{"formula": "TiN", "sg": "Fm-3m, #225", "case": "ordered alloy with carbon at a site fraction x = 1/8 on the nitrogen sublattice, neutral Ti8N7C cell of symmetry Fm-3m, in tension along [100], other stresses relaxed", "xc": "RPBE", "remark": "not checked against measurements; earlier instabilities weren't tested; the pure host has one before its peak; too small to tell from the k-mesh's error", "solute-induced relative change in the host's ideal strength in tension [%]": -0.7}